Computed values

At the r²SCAN level, an O atom (bonded to 1 In and 2 Ga; 3.98 Å from the defect) at interstitial H (charge -1; as a hydroxyl; nearest metals Ga at 2.5 Å, Ga at 2.6 Å, Zn at 2.6 Å, In at 2.7 Å and Ga at 2.8 Å) in a-InGaZnO4 model prepared by cooling at 270 K/ps (remark: such values missed their lab check; a learned potential made the glass; it may ionize in a larger cell; metals trap two of the electrons, and in HSE06 such forms are almost never as stable as charge +1; includes a lasting rearrangement of the glass; the sign means little, as η is near 1) shows a quadrupole coupling C_Q of ¹⁷O of -5.00 MHz and a field-gradient asymmetry η of 1.